Calculated properties

SiNI in Pca21 by hybrid DFT (HSE06) -> calculated band gap 3.6 eV
Ba2HfSe4 in I4/mmm by DFT (r2SCAN) -> volume 31 Å³ per atom